m-hafnium dioxide, pair made of a zirconium atom occupying a hafnium lattice site and a lanthanum atom occupying a hafnium lattice site, charge +2, spin 3/2, about C1 symmetry, nucleus: Hf with 7 O at 2.00 to 2.30 Å, 7.45 Å from the atom with the most spin
functional: HSE06
remark: the isotropic part lacks core polarization
A<sub>iso</sub>(¹⁷⁷Hf): -7.94 MHz
¹⁷⁷Hf dipolar HFC A<sub>dip</sub> (A∥ = A<sub>iso</sub> + 2A_dip): 0.41 MHz